At the r2SCAN meta-GGA level, Al₄Au₂Hf₃ (C2/m) shows a D(E_F) of 0.40 per eV per atom.

At the r2SCAN meta-GGA level, InScMnS₄ (Imma) shows a D(E_F) of 0.009 per eV per atom.

At the r2SCAN+rVV10 level, NbHfS₄ (P2/m) shows a Hf 5d partial density of states at the Fermi level per eV per Hf atom of 0.32, a Nb 4d partial density of states at the Fermi level per eV per Nb atom of 1.25 and a S 3p partial density of states at the Fermi level per eV per S atom of 0.15.

According to r2SCAN meta-GGA, the 193Ir Mössbauer spectrum of Pt₂IrNi (Cmmm) has a δ(Ir) relative to metallic Ir of -0.11 mm/s.

According to r2SCAN meta-GGA, Co3Al4 (R-3m) has a Co 3d partial density of states at the Fermi level per eV per Co atom of 0.47 and an Al 3p partial density of states at the Fermi level per eV per Al atom of 0.14.

According to r2SCAN meta-GGA, Sr4La2MgRu2O12 (P4/nmm) has a D(E_F) of 0.14 per eV per atom.

At the r2SCAN meta-GGA level, RhV₁₅ (Pm3̄m) shows a formation energy of -0.11 eV/atom.

At the r2SCAN meta-GGA level, RhHfCa (P4/nmm) shows an unscreened Drude plasma energy of 3.04 eV, a minimum unscreened ħω_p over polarizations of 2.05 eV, a lowest bulk plasmon energy of 12.03 eV, a localised surface plasmon Q factor (−ε_1/ε_2) for 633 nm light of 0.13, a percentage of solar radiation absorbed by an opaque slab of 50 % and a luminous transmittance of a 10 nm thick film of 36 %.

At the r2SCAN meta-GGA level, Nb₅Ti₂ (I4/mmm) shows an ω_p of 4.97 eV, a root-mean-square Fermi velocity of 3.48 ×10⁵ m/s, a product of resistivity and mean free path of 7.49 ×10⁻¹⁶ Ω m², a lowest Drude plasma frequency of 3.06 eV, an ω_p,max of 5.69 eV and a product of resistivity and electron mean free path along the most favourable axis of 5.76 ×10⁻¹⁶ Ω m².

At the r2SCAN+rVV10 level, Ag₂PoAt (P1̄) shows an avg. Bader charge (Ag) of 0.15 e, an avg. Bader charge (Po) of -0.03 e and an avg. Bader charge (At) of -0.27 e.

At the r2SCAN+rVV10 level, C₁₀H₁₆CaCuO₁₀ (P1̄) shows a shear modulus G of 8.5 GPa, an E of 22.5 GPa, a Poisson's ratio of 0.33, a crystal density of 1.88 g/cm^3, a K of 19.9 GPa and a universal anisotropy index A^U of 10.

At the r2SCAN+rVV10 level, Na3Ba2NpSe6 (C2/m) shows a Np–Se nearest-neighbor distance of 2.74 angstrom, a Na–Se nearest-neighbor distance of 2.96 angstrom and a Ba–Se nearest-neighbor distance of 3.20 angstrom.

At the r2SCAN meta-GGA level, Zn₂AuSc₃ (P3̄m1) shows a Sc 3d partial density of states at the Fermi level per eV per Sc atom of 0.90, an Au 5d partial density of states at the Fermi level per eV per Au atom of 0.097 and a Zn 3d partial density of states at the Fermi level per eV per Zn atom of 0.014.

At the r2SCAN+rVV10 level, Bi2ScS4Br (C2/m) shows an electric field gradient (EFG) V_zz at bismuth nuclei of 17.7 ×10²¹ V/m², a η_Q(Bi) of 0.75, an unsigned quadrupole coupling constant (QCC) of Bi of 181 MHz, a highest nuclear quadrupole resonance frequency of bismuth of 28.7 MHz, an electric field gradient (EFG) V_zz at scandium nuclei of -1.23 ×10²¹ V/m² and a η_Q(Sc) of 0.86.

At the HSE06 hybrid DFT level, Ti3BrCl7 (P1) shows a computed direct band gap of 1.55 eV.

At the r2SCAN meta-GGA level, GaNi₉As₂ (P4/mmm) shows a real relative permittivity (n² − k²) at 633 nm of -18 and an imaginary permittivity ε″ at 633 nm of 27.

According to HSE06 hybrid DFT, CuAg₂F₆ (P2₁/c) has a computed band gap of 0.00 eV.

At the r2SCAN meta-GGA level, RuCo₂Sc₆ (Immm) shows an avg. Bader charge (Sc) of 1.17 e, an avg. Bader charge (Co) of -2.01 e and an avg. Bader charge (Ru) of -3.01 e.

At the r2SCAN meta-GGA level, GaPtSm (Pnma) shows an optical absorption per unit volume of a small spherical particle in water between 400 and 700 nm of 21 μm²/μm³ and an optical absorption per unit volume of a small spherical particle in water between 700 and 1350 nm of 5.6 μm²/μm³.

At the r2SCAN+rVV10 level, Pu₃KCl₈ (Pm3̄m) shows a Fermi-level density of states g(E_F) in the presence of SOC of 1.08 per eV per atom.

According to r2SCAN meta-GGA, W₂SrSi₂C (P4/mmm) has an absorptive part of the interband relative permittivity at 3 eV of 13 and an absorptive part of the interband relative permittivity at 5 eV of 9.2.

At the r2SCAN meta-GGA level, TcSr₂LiO₆ (P2₁/c) shows an average electron effective mass of 1.10 mₑ.

At the r2SCAN meta-GGA level, Sn₃Ni₁₂Sb (P4/mmm) shows a D(E_F) of 0.27 per eV per atom.

According to r2SCAN meta-GGA, Fe4Al13 (C2/m) (remark: metallic, and in good metals electrons carry most of the heat) has a K/G of 1.45, a longitudinal speed of sound of 7.57 km s⁻¹, a transverse acoustic velocity of 4.54 km s⁻¹, a Debye sound velocity v_D of 5.03 km s⁻¹, a Debye temperature θ_D of 620 K and a κ_L,min of 1.6 W/m-K.